Simulation summary

Cu2Ga4P2SeS3 (space group C2, No. 5)
functional: DD-RSH-CAM
calculated E_gap: 1.81 eV

Zr4FeAg (space group P4/mcc, No. 124)
functional: DFT-HSE06
calculated E_gap: 0.00 eV

(110)-oriented Fe5Co3PtNi surface (space group P4mm, No. 99), 3.8 Å film
functional: DFT-PBEsol
calculated E_gap: 0.00 eV

(100)-oriented BaMgS2 surface (space group Pmmn, No. 59), 12.5 Å film
functional: DFT-r2SCAN
calculated E_gap: 3.12 eV

(001)-oriented Cd3O2Cl2 surface (space group P21/c, No. 14), 8.9 Å film
functional: DFT (LDA)
calculated E_gap: 1.79 eV

(10-11)-oriented BaCu4P2 surface (space group R-3m, No. 166), 3.4 Å film
functional: DFT-HSE06
calculated E_gap: 0.00 eV

PtCu4Ni2 (space group P-1, No. 2)
functional: DFT-HSE06
calculated E_gap: 0.00 eV

(11-20)-oriented MgCuP surface (space group P63mc, No. 186), 7.9 Å film
functional: DFT-HSE06
calculated E_gap: 1.72 eV

Sn2ZrF8 (space group C2/m, No. 12)
functional: r²SCAN0
calculated E_gap: 5.97 eV

(10-10)-oriented MgPd3Au3 surface (space group P63/m, No. 176), 12.8 Å film
functional: DFT-HSE06
calculated E_gap: 0.00 eV

La4Pt4MgIn (space group P4/m)
functional: HSE03
calculated E_gap: 0.00 eV

(010)-oriented brookite TiO2 surface, 9.2 Å film
functional: BLYP
calculated E_gap: 2.57 eV
measured: bulk TiO2 (brookite, Pbca): band gap 3.2 eV (direct)

CdHg2Te3 (space group F222), (110) surface, 4.5 Å film
functional: DFT (LDA)
calculated E_gap: 0.00 eV

TaCrB4 (space group P6/mmm), (11-20) surface, 6.1 Å film
functional: PBEsol+DMFT
calculated E_gap: 0.00 eV

PbCd3Se3S (space group Cm, No. 8)
functional: DD-r²SCANH
calculated E_gap: 2.23 eV

TiMo2, (110) film, about 11 Å thick, with Ta for the outermost Ti
functional: DFT-PBEsol
calculated E_gap: 0.00 eV